formula & space group & case & theory & remark & substitution energy E$_{sub}$ [eV] \\
\hline
Sc$_{3}$ZrGe$_{2}$C$_{2}$ & P3m1, #156 & hafnium substituting for zirconium, 1/4 substitution & SG4 & - & -0.08 \\
ordered InP$_{0.6}$As$_{0.4}$ & C2/m, #12 & tin substituting for phosphorus (site 2 of 2), 1/9 substitution & DFT-PBEsol & - & 0.43 \\
C11b Cr$_{2}$Al & I4/mmm, #139 & beryllium substituting for aluminum, 1/9 substitution & DFT-PBEsol & - & 0.88 \\
FeIr$_{3}$ & P4/mmm, #123 & yttrium substituting for iridium (site 2 of 2), 1/24 substitution & MACE-MPA-0 (machine-learned potential) & - & 0.53 \\
Hf4TaNb3N8 & Pm & Zr substituting for Hf (site 3 of 4), 1 in 8 & DFT-HSE06 & - & -0.11 \\
SbTe & P$\bar{3}$m1, #164 & bismuth substituting for antimony (site 1 of 3), 1/24 substitution & r²SCAN+D3(BJ) & - & -0.32 \\
5H-CaAlSi & P-6m2 & Zr substituting for Ca (site 3 of 3), 1 in 15 & DFT-HSE06 & - & 0.15 \\
Zr$_{5}$Sn$_{3}$Si & P6$_{3}$/mcm, #193 & arsenic substituting for silicon, 1/4 substitution & vdW-DF3-opt1 & doubtful: it includes the strain energy of another functional's geometry & -0.70 \\
ScBi$_{4}$SbTe$_{9}$ & Cm, #8 & lead substituting for bismuth (site 3 of 4), 1/12 substitution & rVV10 & - & 0.09 \\
Sr$_{4}$GaBi & C2/c, #15 & indium substituting for bismuth, 1/4 substitution & DFT-HSE06 & - & 1.38 \\
C15 NbCr2 & Fd-3m & Zr substituting for Cr, 1 in 16 & DFT-HSE06 & - & 0.32 \\
Ba$_{5}$V$_{5}$O$_{14}$ & P$\bar{3}$m1, #164 & tantalum substituting for vanadium (site 2 of 3), 1/5 substitution & DFT-r2SCAN & - & 0.08 \\
ScSbO$_{4}$ & I4$_{1}$md, #109 & germanium substituting for antimony, 1/4 substitution & DFT-PBEsol & - & 1.29 \\
MgCd$_{2}$Zn$_{3}$Te$_{6}$ & Pm, #6 & gallium substituting for zinc (site 3 of 3), 1/12 substitution & DFT-HSE06 & - & 1.18 \\
ZrCuGaGe & P4/nmm, #129 & zinc substituting for copper, 1/8 substitution & DFT-r2SCAN & - & -0.02 \\
SrZnF4 & C2/c & Lu substituting for Sr, 1 in 4 & DFT-PBEsol & - & 0.96 \\
NiAs-type AlP & - & silicon substituting for phosphorus, 1/24 substitution & DFT-PBEsol & - & 1.81 \\
Ba$_{2}$LaTaO$_{6}$ & R$\bar{3}$, #148 & gold substituting for tantalum, 1/4 substitution & BLYP & doubtful: it includes the strain energy of another functional's geometry & 11.21 \\
ordered In$_{0.5}$Ga$_{0.5}$S$_{0.75}$Te$_{0.25}$ & Pm, #6 & magnesium substituting for indium (6-fold site), 1/8 substitution & DFT-HSE06 & doubtful: it includes the strain energy of another functional's geometry & -0.05 \\
NbVMo$_{2}$B$_{4}$ & Amm2, #38 & gallium substituting for boron (site 1 of 3), 1/12 substitution & DFT-PBEsol & doubtful: two programs disagree under PBEsol & 2.98 \\
Y$_{2}$AgSn & P4/mmm, #123 & gold substituting for silver, 1/8 substitution & r²SCAN+rVV10 & - & -0.93 \\
ordered Sc$_{0.125}$Ga$_{0.625}$Al$_{0.25}$N & Cm, #8 & tin substituting for gallium (site 5 of 5), 1/10 substitution & DFT-HSE06 & doubtful: it includes the strain energy of another functional's geometry & 3.66 \\
BaPt2P & I41/amd & Se substituting for P, 1 in 8 & DFT-PBEsol & - & 0.20 \\
TaIrGe & F-43m & Ru substituting for Ir, 1 in 8 & DFT-HSE06 & doubtful: it includes the strain energy of another functional's geometry & 1.63 \\
wolframite-type ScTaO$_{4}$ & - & lead substituting for scandium, 1/4 substitution & r²SCAN+rVV10 & - & 8.16 \\
ordered Sn$_{0.4}$Ge$_{0.6}$S$_{0.2}$Se$_{0.8}$ & Cm, #8 & aluminum substituting for tin (next to 6 Se), 1/6 substitution & WC & doubtful: it includes the strain energy of another functional's geometry & 0.11 \\
A15 V$_{3}$Ir & - & lithium substituting for iridium, 1/8 substitution & PET-OMat-S (machine-learned potential) & - & 3.62 \\
4H-SiC & P6$_{3}$mc, #186 & germanium substituting for silicon (site 2 of 2), 1/16 substitution & DFT-PBEsol & - & 1.34 \\
AgAl$_{4}$ & C2/m, #12 & germanium substituting for aluminum, 1/24 substitution & DFT-PBEsol & - & 0.32 \\
Ba$_{6}$PtSb$_{2}$ & P31m, #157 & arsenic substituting for antimony, 1/6 substitution & r²SCAN+SOC & doubtful: it includes the strain energy of another functional's geometry & 0.04 \\
WMo2Se2Te4 & P-6m2 & Sb substituting for W, 1 in 4 & DFT-HSE06 & doubtful: it includes the strain energy of another functional's geometry & 3.42 \\
Pd$_{4}$In$_{3}$ & R$\bar{3}$, #148 & zinc substituting for indium, 1/12 substitution & DFT-r2SCAN & - & 0.17 \\